Simulation summary

| Compound | Symmetry | Functional | Remark | Formation energy from the elements [eV atom⁻¹] | measured |
|---|---|---|---|---|---|
| Mg4SnSe5 | Immm | PBEsol+D3(BJ) | doubtful: it includes the strain energy of another functional's geometry | -1.07 | - |
| La2CuAuZn4SnGe | Amm2 | WC | doubtful: it includes the strain energy of another functional's geometry | -0.47 | - |
| tetragonal strontium zirconium oxide | I4/mcm | r2SCAN | doubtful: two programs disagree under PBEsol | -3.59 | SrZrO3 (Pnma): formation enthalpy = -1767.3 kJ/mol (298 K) |
| RbLi2VO4 | I-42m | r2SCAN | - | -2.40 | - |
| ZrPtSn | P-62m | PBEsol+SOC | doubtful: it includes the strain energy of another functional's geometry | -0.84 | - |
| NiB4 | R-3m | PBEsol | - | -0.06 | - |
| LaYNb4Ru6 | I4/mmm | r2SCAN | - | -0.30 | - |
| YScAs2O8 | I-4m2 | MACE-MPA-0 (machine-learned potential) | - | -2.45 | - |
| Hf2TiSe3S3 | P1 | rVV10 | - | -1.40 | - |
| Zr2SbP | P63/mmc | optB86b-vdW | - | -1.19 | - |
| Ba2AuInO4 | P4/mmm | MACE-MPA-0 (machine-learned potential) | - | -1.97 | - |
| Cd3ZnSeTe3 | Cm | MACE-MPA-0 (machine-learned potential) | - | -0.51 | - |
| BaSrGa4O8 | P-31m | rMS-RPBEl | - | -2.11 | - |
| yttrium palladium borocarbide | I4/mmm | r2SCAN | - | -0.58 | - |
| MgBiSe2Br | C2/m | PBEsol | - | -0.92 | - |
| Ba2CaSeO6 | Fm-3m | mBEEF | - | -2.42 | - |